DFT results

CoNiSi4 (100) surface (Pmmn, orthorhombic), 7.5 Å film
functional: r²SCAN
surface energy: 1.72 J/m2

A15 Nb3Al (Pm-3n), Ir substituting for Al, 1 in 8
functional: HSE12
density of states within about 0.4 eV of the Fermi level: 0.795 states/eV per atom